First-principles data

tetragonal Ru₂MnAs (space group P4/mmm, tetragonal), up-up-down spin configuration by HISS → calculated energy gap 0.00 eV